First-principles data

At the ωB97M-V//r2SCAN+rVV10 level, the etch step (*O)SiF3 + Cl(g) → *O• + SiClF3(g) (Cl• breaking the last Si-O back bond, from the Si side; once the site has reacted with 1 HF) on a-SiO2 with 4.1 F/nm² (initial Si site coordination: 3 F at 1.56/1.56/1.57 Å + 1 O at 1.60 Å, A_cell = 1.45 nm²) (remark: not checked against measurements; one patch of a glass that a learned potential made; one site of one small amorphous model; the surface is metastable, as it has a lower form; without the halogen atom's spin-orbit coupling) shows an adsorption energy before reaction (negative if bound) of -0.19 eV, a reaction energy (from the separated reactants to the separated products) of 1.41 eV and a reaction energy (from the separated reactants to the adsorbed products, before desorption) of 1.07 eV.
At the ωB97M-V//r2SCAN+rVV10 level, the etch step (*Ge)(*GeF)2GeF + MeOH(g) → (*Ge)(*GeF)2Ge(OCH3) + HF(g) (MeOH replacing F) on Ge(110), with one F on each top Ge atom (1.36 nm² cell) (remark: not checked against measurements) shows an adsorption energy before reaction (negative if bound) of -0.75 eV, a reaction energy (from the separated reactants to the separated products) of -0.10 eV, a reaction energy (from the separated reactants to the adsorbed products, before desorption) of -0.46 eV and a desorption energy of the gaseous product of 0.36 eV.
At the rev-vdW-DF2//r2SCAN+rVV10 level, the etch step (*N)2(*NH)SiF + H2O(g) → (*N)(*NH)SiF(OH) + *NH (H2O breaking the Si-N back bond (to *N)) on amorphous Si3N4 with 4.3 × 10¹⁴ F/cm² and 4.3 × 10¹⁴ NH/cm² (Si site, starting coordination 1 F (1.59 Å) + 3 N (1.69, 1.80, 1.84 Å), rupture of the 1.84 Å bond, lateral cell area 1.16 nm²) (remark: not checked against measurements; one patch of a glass that a learned potential made; one site of one small amorphous model; the surface is metastable, as it has a lower form) shows an adsorption energy before reaction (negative if bound) of -0.58 eV.
At the r2SCAN+rVV10 level, the etch step (*Si)(*SiH)2SiBr + HCl(g) → (*Si)(*SiH)SiBrCl + *SiH2 (HCl breaking the Si-Si chain bond) on slab of Si(110) whose top-layer atoms are each capped with one H (simulation cell of 1.25 nm²) (remark: not checked against measurements) shows an adsorption energy before reaction (negative if bound) of -0.20 eV and a reaction energy (from the separated reactants to the product) of 1.05 eV.